Simulation summary

Na2SeS (P-6m2) was studied in HSE06, where its theoretical smallest direct band-gap energy Eg,dir equals 1.77 eV, its theoretical band gap in the presence of spin-orbit coupling equals 1.65 eV and its theoretical direct band gap with SOC equals 1.65 eV.
Within r2SCAN+rVV10, Na2RaP2 (I4/mmm) is found to have an electron effective mass m* of 0.50 m_e.